Q: What does PET-OMAD-S (machine-learned potential) give for HgMg4SSe4 in R3m?
A: The c44 is 10.41 GPa, the Poisson's ratio (Voigt–Reuss–Hill average) is 0.381, the polycrystalline longitudinal sound velocity is 3.955 km/s, the transverse acoustic velocity v_T in polycrystalline form is 1.735 km/s and the Debye temperature (elastic) is 197.1 K.

Task: estimate the v2-sregTM result for Ga3Co4Mn in R-3m, rhombohedral.
Answer: density of states within about 0.2 eV of the Fermi energy 0.587 states/eV per atom, DOS spin polarization near E_F 36.17 % and maximum local spin moment 3.060 Bohr magnetons

Q: What does PET-OMAD-S (machine-learned potential) give for In3Al2N5 in Imm2, orthorhombic?
A: The Debye temperature (elastic) is 480.7 K.

Q: What does PET-MAD-S 1.6 (machine-learned potential) give for W2SrBaO8 in I-4m2, tetragonal?
A: The average volume per atom is 18 Å3/atom.

Q: What does HSE06 give for silver sulphide (Ag2S) in P2_12_12_1, orthorhombic?
A: The calculated energy gap is 0.2 eV.
As measured, Ag2S (α, monoclinic) has a band gap of 1.0 eV (298 K, approximate value).

Task: estimate the HSE06 result for ScLiTe2 in P-3m1, trigonal.
Answer: m_e* 0.53 mₑ

Q: What does PET-OMat-S (machine-learned potential) give for Sn3Si4C3 in R3m, rhombohedral?
A: The lowest optical-branch frequency at the BZ center (negative for an imaginary mode) is 52.78 cm^-1.

Q: What does r2SCAN give for MnBaGe in P4/nmm, tetragonal (at 1 gigapascals) (remark: doubtful: it relaxed to a cell whose proportions differ from the given one's by over 8%; without LO-TO splitting)?
A: The highest phonon wavenumber at q = 0 (without LO–TO splitting) is 214 cm^-1.

Q: What does r2SCAN give for LiNbO3-type zinc metastannate in R3c, rhombohedral?
A: The average volume per atom is 11 Å3/atom.

Task: estimate the SevenNet-0 (machine-learned potential) result for Sc2CS in R3m, rhombohedral (+2% (0001) biaxial strain, out-of-plane dimension fixed) (remark: without LO-TO splitting).
Answer: highest phonon wavenumber at q = 0 (without LO–TO splitting) 481 cm^-1

Task: estimate the B3PW91 result for Sr3Sc2O5Se in P4/mmm (on the lattice of Sr3Sc2O5Te).
Answer: calculated energy gap 4.2 eV

Q: What does r2SCAN give for α-lead dioxide in Pbcn, orthorhombic (+2.4% [001]/[100] shear strain)?
A: The total energy per atom referenced to zero strain is 1.337 meV atom⁻¹ and the shear stress τ is 1.302 GPa.

Q: What does optB86b-vdW give for Sc2MoGa3 in R-3m (remark: doubtful: it includes the strain energy of another functional's geometry)?
A: The heat of formation is -0.5 eV/atom.

Task: estimate the MACE-MPA-0 (machine-learned potential) result for Al2Zn3Te6 in R3, rhombohedral.
Answer: c44 15.62 GPa, Poisson's ratio (Voigt–Reuss–Hill average) 0.273, polycrystalline longitudinal sound velocity 3.438 km/s, transverse acoustic velocity v_T in polycrystalline form 1.921 km/s and Debye temperature (elastic) 201.5 K

Task: estimate the PET-OMAD-S (machine-learned potential) result for Li2YAlO4 in I-42m.
Answer: c44 66.03 GPa, Poisson's ratio (Voigt–Reuss–Hill average) 0.287, polycrystalline longitudinal sound velocity 6.808 km/s, transverse acoustic velocity v_T in polycrystalline form 3.720 km/s and Debye temperature (elastic) 571.0 K

Q: What does r2SCAN give for LaNiAl4Ge2 in R-3m (-1% biaxial strain in the (0001) plane)?
A: The average volume per atom is 19 Å3/atom.

Q: What does HISS give for RhTi2 in I4/mmm, tetragonal (under biaxial strain of -3.6% in the (001) plane)?
A: The average volume per atom is 14 Å3/atom.

Task: estimate the PBEsol result for AlZnPO in Pca2_1, orthorhombic.
Answer: transverse acoustic velocity v_T in polycrystalline form 3.223 km/s and Debye temperature (elastic) 432.3 K

Q: What does PBEsol give for SnCu4 in I4/m, tetragonal (under biaxial strain of -0.8% in the (001) plane)?
A: The average volume per atom is 13 Å3/atom.

Task: estimate the MACE-MPA-0 (machine-learned potential) result for zirconium nickel tin (ZrNiSn) in P6_3mc, hexagonal (remark: without LO-TO splitting).
Answer: highest phonon wavenumber at q = 0 (without LO–TO splitting) 216 cm^-1

Task: estimate the rVV10 result for InSbGeS4 in R3m, rhombohedral.
Answer: m_e* 0.36 mₑ

Q: What does B1WC give for PtTeO4 in I-4, tetragonal?
A: The calculated energy gap is 1.4 eV.

Task: estimate the r2SCAN result for HfV2C2 in R-3m.
Answer: calculated energy gap 0.0 eV

Q: What does PBEsol give for IrPTe in Pca2_1, orthorhombic (constrained to the IrAsTe lattice)?
A: The calculated energy gap is 0.7 eV.

Task: estimate the PBEsol result for CaMgPd2O6 in Amm2.
Answer: lowest optical-branch frequency at the BZ center (negative for an imaginary mode) 119.7 cm^-1

Q: What does r²SCAN+SOC give for GaMo3C2 in P6_3/mmc, hexagonal?
A: The calculated energy gap is 0.0 eV.

Task: estimate the r2SCAN result for NaLi2AsBr6 in R-3.
Answer: heat of formation -1.3 eV/atom

Q: What does PET-MAD-S 1.6 (machine-learned potential) give for MgCd3S2Te2 in Amm2?
A: The average volume per atom is 29 Å3/atom.

Q: What does LDA give for Ga4AlAs5 in I-4?
A: The heat of formation is -0.4 eV/atom.

Q: What does MACE-MPA-0 (machine-learned potential) give for MoNbHf4C6 in C2/m, monoclinic?
A: The compression modulus is 305 GPa.

Task: estimate the PET-OMAD-S (machine-learned potential) result for Hg3MgS3Se in R3m, rhombohedral.
Answer: compression modulus 55 GPa

Task: estimate the r2SCAN result for BeGaAlSe4 in I-4 (+0.8% biaxial strain in the (001) plane).
Answer: lowest optical-branch frequency at the BZ center (negative for an imaginary mode) 97.39 cm^-1